Simulation summary

LAK on r2SCAN geometries gives an In atom (bonded to 6 O; 3.56 Å from the defect) at an O vacancy holding one H (charge +1; as H on metal; the missing O was bonded to 1 In, 1 Ga and 2 Zn; nearest metals Ga at 1.9 Å, Zn at 2.1 Å, Zn at 2.5 Å, In at 2.6 Å and Ga at 3.5 Å) in amorphous phase of InGaZnO$_4$ (3 K/ps quench) (remark: such values missed their lab check, which had only other elements; a learned potential made the glass) a quadrupole coupling C_Q of ¹¹⁵In of 94 MHz.

hybrid DFT (HSE06) predicts that oxygen interstitial (O_i) in amorphous In-Zn oxide with In:Zn = 1:5 (site-averaged, Fermi level at the conduction band minimum (n-type limit), ½O$_2$ reference) (remark: a learned potential made the glass; not checked against measurements, and a related check on crystals missed) has a formation energy (charge 0) of 0.81 eV and a formation energy (charge -2) of -0.58 eV.

r2SCAN+rVV10 gives the reaction As (second layer) + Si (top layer) → As (top layer) + Si (second layer) (direct exchange between the top two layers; the two bonded atoms swap places directly, with no adatom or vacancy to help) on clean silicon (001) surface with a 2×1 reconstruction (2.36 nm² surface cell) (remark: not checked against measurements; a bare dimer is flat rather than buckled in some state) a reaction energy of -1.00 eV.

LAK on r2SCAN geometries gives a Zn atom (bonded to 4 O; 3.62 Å from the defect) at an O vacancy holding one H (charge +1; as H on metal; the missing O was bonded to 1 In, 1 Ga and 1 Zn; nearest metals Zn at 1.7 Å, In at 2.1 Å, Ga at 2.5 Å, Ga at 3.0 Å and Zn at 3.6 Å) in amorphous indium gallium zinc oxide with an atomic ratio of In:Ga:Zn = 2:1:1 (remark: such values missed their lab check; a learned potential made the glass; includes a lasting rearrangement of the glass) a quadrupole coupling C_Q of ⁶⁷Zn of -28.3 MHz.

rev-vdW-DF2 gives the sublimation 2 Pr(C2H12B2N)3(s) → Pr2B12C12H72N6(g) (C2H12B2N has SMILES [BH3-][N+]([BH3-])(C)C) (polymeric chains, space group P21/c, 4 formula units in the primitive cell) (remark: this method missed its lab check on differences between like compounds; this functional's sublimation energies depend on the pseudopotentials) a static sublimation energy (no vibrations) of 198.4 kJ/mol and a sublimation enthalpy at 298 K (estimated as the static energy minus 2RT) of 193.5 kJ/mol.

r2SCAN+rVV10 gives SiCl4 adsorbed on fluorinated hexagonal La2O3(0001), with 15.0 F per nm² (undissociated, 0.83 molecules/nm²) (remark: one of several forms of this termination; the surface is metastable, as it has a lower form) a deformation energy of the surface of 0.01 eV, a deformation energy of the adsorbate of 0.02 eV, an interaction energy of the deformed adsorbate and surface of -0.64 eV, a nonlocal dispersion term of the adsorption energy of -0.35 eV, a zero-point energy change on adsorption of 0.02 eV and a highest harmonic wavenumber of the adsorbate of 625 cm-1.

hybrid DFT (HSE06) predicts that a copper-for-hafnium substitution in o-HfO$_2$ (Pca2$_1$) (remark: less sure for a partly filled d or f shell; the carriers may be the host's own; a charge may not be stable; the host's gap may be too narrow; this method missed its lab check) has a transition level above valence band (+4/+3) of 0.42 eV, a transition level below conduction band (+4/+3) of 5.65 eV, a transition level above valence band (+3/+1) of 0.85 eV and a transition level below conduction band (+3/+1) of 5.22 eV.

r2SCAN+rVV10//rev-vdW-DF2 gives the dissociation step *Ru(PF$_3$)$_5$ → *Ru(PF$_3$)$_4$ + *PF$_3$ on I/Ru(0001) with 2.5 I atoms per nm² already on the surface (surface cell area 1.59 nm²) (remark: the same calculation in rev-vdW-DF2 missed its lab check on clean surfaces' barriers; the layer has a lower arrangement that the search missed; the search may have missed a lower arrangement of the layer; the saddle is mainly another motion than the bond's breaking; a reactant or product has no intact minimum; the clean surface's value is doubtful; further bonds break past the saddle) an energy of the transition state less that on the clean surface, both relative to the gas of 0.01 eV.

scalar-relativistic LDA gives an isolated pair of neutral F and Tc atoms (lowest electronic state found, head-on collision, by centre-of-mass energy) (remark: not checked against measurements) a distance of closest approach (at 1000 eV) of 0.457 Å and a distance of closest approach (at 3000 eV) of 0.2991 Å.

detailed balance with unit sticking on rev-vdW-DF2 predicts that SiH$_3$OC(CH$_3$)(CHC(CH$_3$)(O)) on the Ni/Si-terminated NiSi(111) surface (remark: this method missed its lab check on binding energies; a lower, chelated state may have been missed) has a log10 of the desorption rate constant in s⁻¹ (200 °C) of -3.1, a log10 of the desorption rate constant in s⁻¹ (300 °C) of 0.8 and a log10 of the desorption rate constant in s⁻¹ (400 °C) of 3.5.

HSE06 on r2SCAN geometries predicts that an O atom (neighbours In at 2.09 Å (which has 4 O), In at 2.19 Å (5 O), In at 2.37 Å (6 O), In at 2.46 Å (6 O); 2.35 Å from the defect) at an O vacancy (charge +1; the missing O was bonded to 4 In; nearest metals In at 2.0 Å, In at 2.2 Å, In at 2.3 Å, In at 2.7 Å and In at 3.4 Å) in In$_2$O$_3$ in the amorphous phase (remark: not checked against measurements; a learned potential made the glass; it may ionize in a larger cell; this form is never the stable one in HSE06) has an isotropic ¹⁷O hyperfine coupling of -39.0 MHz, a principal ¹⁷O hyperfine value (smallest in size) of -30.1 MHz, a principal ¹⁷O hyperfine value (middle in size) of -30.2 MHz and a principal ¹⁷O hyperfine value (largest in size) of -56.8 MHz.

r2SCAN+rVV10 on r2SCAN geometries gives molybdenum interstitial in amorphous Ga$_2$O$_3$ (midgap Fermi level) (remark: not checked against measurements; a learned potential made the glass; a higher charge may be more stable) a most stable charge state of 4 e.

r2SCAN+rVV10//rev-vdW-DF2 predicts that SiOC(CH$_3$)(CHC(CH$_3$)(O)) on Rh(111) (remark: the same calculation in rev-vdW-DF2 missed its lab check; the slab's lower magnetic state isn't used) has a formation energy (against CH4(g), H2O(g), SiH4(g) and H2(g)) of 2.59 eV.

HSE06 + Boltzmann transport with a constant mean free path predicts that Heusler ScPd2In (Fm-3m) (r2SCAN structure) (remark: not checked against measurements; the lattice has imaginary phonons at 295 K in one or more functionals) has a transverse orbital magnetoresistance Δρ/ρ (averaged over three axes, with field times mean free path at 100 T nm) of 0.90 %, a transverse orbital magnetoresistance Δρ/ρ (averaged over three axes, with field times mean free path at 1000 T nm) of 27 %, a longitudinal orbital magnetoresistance Δρ/ρ (averaged over three axes, with field times mean free path at 100 T nm) of 0.30 % and a longitudinal orbital magnetoresistance Δρ/ρ (averaged over three axes, with field times mean free path at 1000 T nm) of 8.6 %.

HSE06 on r2SCAN+rVV10 geometries gives antipolar orthorhombic (Pbca) Hf0.5Zr0.5O2 with Ca on 6.25% of the cation sites and compensating vacancies on 3.12% of the O sites (stress-free, one quasi-random Hf15Zr15Ca2O62 cell) (remark: not checked against measurements) an energy relative to the polar Pca21 phase of -11.9 meV per formula unit.

ωB97M-V//ωB97X-D3(BJ) predicts that the gas-phase dissociative ionization e⁻ + AsOI2 → AsOI + I⁺ + 2 e⁻ (remark: not checked against measurements) has a thermochemical threshold energy at 0 K of 10.64 eV.